First-principles data

With r2SCAN, we obtain for a Zn atom (with a share of the trapped electrons; neighbours O at 1.84 and 1.98 Å; nearest metal Ga at 2.45 Å; 1.33 Å from the defect) at an O vacancy (charge 0; the missing O was bonded to 1 In, 1 Ga and 1 Zn; nearest metals Zn at 1.3 Å, Ga at 2.0 Å, In at 2.4 Å, Ga at 3.2 Å and Ga at 3.5 Å) in InGaZnO₄ quenched into the amorphous state at 270 K ps⁻¹ (remark: not checked against measurements; a learned potential made the glass; with the core hole its sign may differ) an initial-state chemical shift of the Zn 1s binding energy from its mean in the defect-free film of 1.03 eV and an initial-state ΔBE(Zn 1s) vs. the same atom without the defect of 1.38 eV.